{"compound": "hydroxylated m-HfO2(-111) (2.3 terminal and 2.3 bridging OH nm⁻²) after exchange of 4.6 OH nm⁻² for F", "system": "reaction OH(surface) + 1/2 F2(g) → F(surface) + 1/2 O2(g) + 1/2 H2(g), 1.31 nm^2 surface supercell", "method": "rev-vdW-DF2//r2SCAN+rVV10", "remark": "not checked against measurements", "mean reaction energy (from zero up to this coverage) [eV]": -0.68}
{"compound": "hydroxyl-terminated cubic bixbyite In2O3(111) carrying 3.4 bridging OH groups per nm², after 0.6 OH groups per nm² were each replaced by one Cl", "system": "reaction OH(surface) + HCl(g) → Cl(surface) + H2O(g), 1.78 nm^2 surface supercell", "method": "RPBE//r2SCAN+rVV10", "remark": "not checked against measurements", "mean reaction energy (from zero up to this coverage) [eV]": -0.88}
{"compound": "F-covered Cu(111) at a coverage of 9.1 F atoms/nm², starting from the clean surface", "system": "reaction HF(g) → F(surface) + 1/2 H2(g), 0.66 nm^2 surface supercell", "method": "r2SCAN+rVV10", "remark": "this method missed its lab check", "mean reaction energy (from zero up to this coverage) [eV]": -0.28}
{"compound": "initially clean Si(111)-(2×2) adatom–rest-atom surface after adsorption of 7.8 H atoms per nm²", "system": "reaction H(g) → H(surface), 1.53 nm^2 surface supercell", "method": "r2SCAN+rVV10", "remark": "this method missed its lab check on metals; a rebuilt layer, which a real surface needn't reach", "mean reaction energy (from zero up to this coverage) [eV]": -3.28}
{"compound": "Cl-covered Mo(100) at a coverage of 10.1 Cl atoms/nm², starting from the clean surface", "system": "reaction HCl(g) → Cl(surface) + 1/2 H2(g), 0.79 nm^2 surface supercell", "method": "RPBE//r2SCAN+rVV10", "remark": "r2SCAN+rVV10 missed its lab check; r2SCAN+rVV10's magnetism here may be an artefact", "mean reaction energy (from zero up to this coverage) [eV]": -1.38}
{"compound": "initially clean amorphous Al2O3 after adsorption of 0.9 HCl/nm²", "system": "reaction HCl(g) → HCl(surface, split or whole), 1.11 nm^2 surface supercell", "method": "RPBE//r2SCAN+rVV10", "remark": "not checked against measurements; a rebuilt layer, which a real surface needn't reach; one patch of a glass that a learned potential made", "mean reaction energy (from zero up to this coverage) [eV]": -2.06}
{"compound": "(0001)-oriented AlN with NH2 (θ = 0.75) and NH3 (θ = 0.25) on separate top Al atoms, after Br-for-NH2 substitution at an areal density of 3.0 × 10¹⁴ cm⁻²", "system": "reaction NH2(surface) + HBr(g) → Br(surface) + NH3(g), 1.00 nm^2 surface supercell", "method": "rev-vdW-DF2//r2SCAN+rVV10", "remark": "not checked against measurements; a rebuilt layer, which a real surface needn't reach; the polar slab has an unscreened field", "mean reaction energy (from zero up to this coverage) [eV]": -0.83, "mean reaction energy (from 1.0 per nm² up to this coverage) [eV]": -0.81}
{"compound": "originally pristine, bare β-phase Si3N4(10-10) surface with 3 O in place of 2 N at each of 1.5 locations per square nanometer", "system": "reaction 2 N(surface) + 3/2 O2(g) → 3 O(surface) + N2(g), 1.32 nm^2 surface supercell", "method": "rev-vdW-DF2//r2SCAN+rVV10", "remark": "not checked against measurements; a rebuilt layer, which a real surface needn't reach", "mean reaction energy (from zero up to this coverage) [eV]": -12.55}
{"compound": "NiAl(110) slab, initially bare, with O surface coverage of 8.7 atoms per square nanometre", "system": "reaction H2O(g) → O(surface) + H2(g), 0.92 nm^2 surface supercell", "method": "r2SCAN+rVV10", "remark": "this method missed its lab check; a rebuilt layer, which a real surface needn't reach; r2SCAN+rVV10's magnetism here may be an artefact", "mean reaction energy (from zero up to this coverage) [eV]": -1.33}
{"compound": "α-cristobalite SiO2(101) with 4.9 single silanols per nm², in which 0.6 OH per nm² have been replaced by F", "system": "reaction OH(surface) + HF(g) → F(surface) + H2O(g), 1.63 nm^2 surface supercell", "method": "HSE06//r2SCAN+rVV10", "remark": "not checked against measurements", "mean reaction energy (from zero up to this coverage) [eV]": -0.39}
{"compound": "O-covered Al(110) at a coverage of 17.8 O atoms/nm², starting from the clean surface", "system": "reaction H2O(g) → O(surface) + H2(g), 0.90 nm^2 surface supercell", "method": "RPBE//r2SCAN+rVV10", "remark": "r2SCAN+rVV10 missed its lab check; a rebuilt layer, which a real surface needn't reach", "mean reaction energy (from zero up to this coverage) [eV]": -1.96}
{"compound": "Cl-covered Pt(110) at a coverage of 4.6 Cl atoms/nm², starting from the clean surface", "system": "reaction 1/2 Cl2(g) → Cl(surface), 0.87 nm^2 surface supercell", "method": "r2SCAN+rVV10", "remark": "this method missed its lab check; its electronic state is in doubt; r2SCAN+rVV10's magnetism here may be an artefact", "mean reaction energy (from zero up to this coverage) [eV]": -2.18, "mean reaction energy (from 2.3 per nm² up to this coverage) [eV]": -2.16}
{"compound": "initially bare wurtzite ZnO(10-10), after adsorbing 4.5 HBr per nm²", "system": "reaction HBr(g) → HBr(surface, split or whole), 1.34 nm² cell", "method": "RPBE//r2SCAN+rVV10", "remark": "not checked against measurements", "mean reaction energy (from zero up to this coverage) [eV]": -1.81, "mean reaction energy (from 3.0 per nm² up to this coverage) [eV]": -1.61}
{"compound": "I-covered Ir(111) at a coverage of 5.2 I atoms/nm², starting from the clean surface", "system": "reaction HI(g) → I(surface) + 1/2 H2(g), 0.76 nm^2 surface supercell", "method": "rev-vdW-DF2//r2SCAN+rVV10", "remark": "r2SCAN+rVV10 missed its lab check", "mean reaction energy (from zero up to this coverage) [eV]": -1.83}
{"compound": "initially clean amorphous InGaZnO4 with 15.5 adsorbed H atoms per nm²", "system": "reaction H(g) → H(surface), 1.16 nm^2 surface supercell", "method": "HSE06//r2SCAN+rVV10", "remark": "not checked against measurements; a rebuilt layer, which a real surface needn't reach; electrons probably enter the slab's conduction band, so it's sensitive to the cell and method; one patch of a glass that a learned potential made", "mean reaction energy (from zero up to this coverage) [eV]": -2.57}
{"compound": "4H-SiC(0001), with one H on each top Si atom, after replacing 1.0 H per nm² by F", "system": "reaction H(surface) + HF(g) → F(surface) + H2(g), 0.98 nm^2 surface supercell", "method": "r2SCAN+rVV10", "remark": "this method missed its lab check on metals; on the hexagonally stacked one of this polytype's two terraces", "mean reaction energy (from zero up to this coverage) [eV]": -1.41}